First-principles data

We ran MACE-MPA-0 (machine-learned potential) on the point defect Sb_Sn in PtPd9Sn2 in P4/mmm (1/8 substitution) and found that its substitution energy is 0.3 eV.
When the (001) surface of SrMg4Ag2 in P42/mnm (4.6 Å film) is calculated with PET-MAD-S 1.6 (machine-learned potential), the surface energy is 0.8 J/m².
When IrSn in P-3m1 is calculated with DFT-PBEsol, the density of states within about 0.4 eV of the Fermi level is 0.442 states/eV per atom.
We ran rVV10 on the point defect Bi_Se (site 6 of 6) in InSe3 in P1 (2.78% Bi substitution) and found that its net spin moment of the cell is 1 μB and its largest spin moment on one atom is 0.276 μB.